Simulation summary

Crystal  Symmetry  System  Method  Remark  Change in relaxed cleavage energy per cobalt atom (energy of segregation from the crystal to the cleaved surface, negative means embrittlement) [eV]  Relaxed (W_sep − W_sep,pure)/W_sep,pure [%]
Rh  Fm-3m  (111) cleavage with Co replacing Rh atoms at the fracture plane, 1 Co per 4 primitive in-plane unit cells (planar density 4.0 × 10¹⁴ cm⁻²), electrically neutral cell, fracture plane between layers initially 2.19 Å apart  RPBE on rescaled r²SCAN geometries  the same calculation in r2SCAN missed its lab check  0.01  0.2